DFT results

Within r2SCAN meta-GGA, Y2GeSi [P21/m] is found to have a wavelength of the dip in R(λ) of 570 nm and a R at the reflectance dip of 40 %.
Within r2SCAN meta-GGA, ScHf4N4 [I4/m] is found to have a wavelength of the dip in R(λ) of 740 nm and a R at the reflectance dip of 58 %.
W3O8 [Cmmm] was studied in r2SCAN+U, where its wavelength of the dip in R(λ) equals 590 nm and its R at the reflectance dip equals 8 %.
Within r2SCAN meta-GGA, Mg2Au3Bi [P4/mmm] is found to have a wavelength of the dip in R(λ) of 550 nm and a R at the reflectance dip of 66 %.
SrAu2Sb2 [P4/nmm] was studied in r2SCAN+rVV10, where its wavelength of the dip in R(λ) equals 410 nm and its R at the reflectance dip equals 46 %.
Within r2SCAN meta-GGA, La2Pt4Ga3P [P-4m2] is found to have a wavelength of the dip in R(λ) of 570 nm and a R at the reflectance dip of 45 %.
Mg14ZrCu [P-6m2] was studied in r2SCAN meta-GGA, where its wavelength of the dip in R(λ) equals 480 nm and its R at the reflectance dip equals 73 %.
YCu4As2 [P42/mnm] was studied in r2SCAN meta-GGA, where its wavelength of the dip in R(λ) equals 660 nm and its R at the reflectance dip equals 44 %.
Within r2SCAN meta-GGA, TiMn3Co4 [Im-3m] is found to have a wavelength of the dip in R(λ) of 740 nm and a R at the reflectance dip of 42 %.
Li5HgCd4 [P4/mmm] was studied in r2SCAN meta-GGA, where its wavelength of the dip in R(λ) equals 600 nm and its R at the reflectance dip equals 78 %.
Within r2SCAN meta-GGA, Au2SiBi [R-3m] is found to have a wavelength of the dip in R(λ) of 520 nm and a R at the reflectance dip of 75 %.
Within r2SCAN meta-GGA, Ir2ZrAl [P4/mmm] is found to have a wavelength of the dip in R(λ) of 660 nm and a R at the reflectance dip of 43 %.
Zr6In5Al [Immm] was studied in r2SCAN meta-GGA, where its wavelength of the dip in R(λ) equals 510 nm and its R at the reflectance dip equals 44 %.
Ca2PdZn4Si3 [P-4m2] was studied in r2SCAN meta-GGA, where its wavelength of the dip in R(λ) equals 720 nm and its R at the reflectance dip equals 36 %.
Within r2SCAN meta-GGA, V3Fe2Pt3 [Immm] is found to have a wavelength of the dip in R(λ) of 660 nm and a R at the reflectance dip of 55 %.
Within r2SCAN meta-GGA, AgPdO(AsO4) [C2/c] is found to have a wavelength of the dip in R(λ) of 460 nm and a R at the reflectance dip of 19 %.